First-principles data

At the the RPA on the rivals' mixture (on r2SCAN's orbitals) level, rhombohedral ordered MgSe₀.₅S₀.₅ [R3̄m] shows a RPA energy with respect to decomposition products of 11 meV/atom.

According to the RPA on the rivals' mixture (on r2SCAN's orbitals), monoclinic hafnium tritelluride [P2₁/m] has a RPA energy with respect to decomposition products of 19 meV/atom.

At the the RPA on the rivals' mixture (on r2SCAN's orbitals) level, AlHf4N3 [P63/mmc] shows a RPA energy with respect to decomposition products of 7 meV/atom.

According to the RPA on the rivals' mixture (on r2SCAN's orbitals), orthorhombic Nb₂BN [Cmcm] has a RPA energy with respect to decomposition products of 8 meV/atom.

At the the RPA on the rivals' mixture (on r2SCAN's orbitals) level, tetragonal Sc₂GeSe [I4₁/amd] shows a RPA energy with respect to decomposition products of 8 meV/atom.

According to the RPA on the rivals' mixture (on r2SCAN's orbitals), Y4BiTe3 [I4/mmm] has a RPA energy with respect to decomposition products of 32 meV/atom.

According to the RPA on the rivals' mixture (on r2SCAN's orbitals), triclinic SnHf₃O₈ [P1] has a RPA energy with respect to decomposition products of 34 meV/atom.

According to the RPA on the rivals' mixture (on r2SCAN's orbitals), hexagonal AlHf₃B₈ [P6/mmm] has a RPA energy with respect to decomposition products of 46 meV/atom.

According to the RPA on the rivals' mixture (on r2SCAN's orbitals), orthorhombic RbMgSbO₄·6H₂O [Pmn2₁] has a RPA energy with respect to decomposition products of 44 meV/atom.

At the the RPA on the rivals' mixture (on r2SCAN's orbitals) level, rhombohedral MoMg₃O₆ [R3] shows a RPA energy with respect to decomposition products of 51 meV/atom.